formula, system, theory, Cu 4s contribution to the orbital occupied by the extra electron at the optimized anion geometry [%], O 2p contribution to the orbital occupied by the extra electron at the optimized anion geometry [%], Cu 3d contribution to the orbital occupied by the extra electron at the optimized anion geometry [%], portion of the geometry-optimised anion's extra-electron orbital falling outside the shells occupied in the free atoms [%], excess-electron orbital RMS radius (optimised anion) [angstrom]
gaseous Cu(OiPr), name: isopropoxocopper, ωB97M-V//ωB97X-D3(BJ), 70, 8, 4, 15, 2.2